First-principles data

Task: estimate the PET-OMat-S+D3(BJ) (machine-learned potential) result for K2TiBr6 in I4/m.
Answer: formation energy per atom -1.74 eV/atom
Measurements on K2TiBr6 (phase not stated) find a formation enthalpy of -1493 kJ/mol.

Q: What does r²SCAN give for gamma-Sn2Bi2O7 (-2% (110) biaxial strain)?
A: The elastic strain energy is 10.97 meV/atom and the direction-averaged in-plane stress σip (positive for tension) is -6.281 GPa.

Q: What does TM give for Au2Ni in No. 63?
A: The formation energy per atom is 0.10 eV/atom.

Task: estimate the r2SCAN+D3(BJ) result for Bi2OS2 in No. 129.
Answer: volume 21.7 Å3/atom